First-principles data

Calculations on RbCaSb in P4/nmm, No. 129 with PET-OMAD-S (machine-learned potential) yield a volume of 39.6 Å³/atom.
Calculations on HfTi2C3 in I4/mmm, No. 139 with r2SCAN yield a volume of 11.0 Å³/atom.
With PBEsol, we obtain for Ta3TiMo2Pt2 in I4mm a volume of 16.1 Å³/atom.
Calculations on ZrGe3O8 in P2, No. 3 with SevenNet-l3i5 (machine-learned potential) yield a volume of 10.4 Å³/atom.
With MACE-MPA-0 (machine-learned potential), we obtain for SnSbO2Cl in Cmcm, No. 63 a volume of 18.5 Å³/atom.
With PET-OMat-S (machine-learned potential), we obtain for BaAg2HfSe4 in I222, No. 23 a volume of 29.2 Å³/atom.
Calculations on TaSe2H in Cm, No. 8 with rVV10 yield a volume of 17.5 Å³/atom.
With vdW-DF, we obtain for rubidium hexabromotitanate(IV) in Fm-3m, No. 225 a volume of 35.5 Å³/atom.
With HSE06, we obtain for Ca2LaYIr2Zn2 in C2, No. 5 a volume of 24.1 Å³/atom.
Calculations on AlBiO4 in Cmmm with r2SCAN yield a volume of 11.2 Å³/atom.
Calculations on Y6Bi5Te in C2/m, No. 12 with SevenNet-0 (machine-learned potential) yield a volume of 31.5 Å³/atom.
With r²SCAN+rVV10, we obtain for GeBi2Se4 in R-3m, No. 166 a volume of 27.0 Å³/atom.
With PBEsol, we obtain for Mg3Y3RhPd2 in P-62m a volume of 20.8 Å³/atom.
Calculations on TiAl12 in Im-3 with r2SCAN yield a volume of 16.9 Å³/atom.
With PBEsol, we obtain for Ni6Au2Sn7Pb5 in Pm a volume of 20.6 Å³/atom.
With PBEsol, we obtain for Sr3Co2O4Cl2 in I4/mmm, No. 139 a volume of 15.3 Å³/atom.